Simulation summary

At the DFT (PBEsol) level, the band of the skeletal bend at C bonded to O and Ru (mixed with the skeletal bend at Ru bonded to seven C and O; skeletal bend at CH bonded to two C and Ru; the highest in wavenumber of 3 such; 2 modes per cell) at the reacting site before the step O-Ru(C5H5)(CO)2* + H2O → O-Ru(OH)(CO)2* + CpH (earlier: RuCpEt(CO)2 binds at O-H and loses Et as C2H6) on α-cristobalite SiO2(101) with 4.9 single silanols per nm² (1.6 nm² cell) (remark: not checked against measurements) shows an infrared intensity (per cell, field normal to the surface) of 19 km/mol.